Within r²SCAN, the (0001) surface of CoSn [P6/mmm] is found to have an E$_{vac}$ − E$_F$ of 4.57 eV.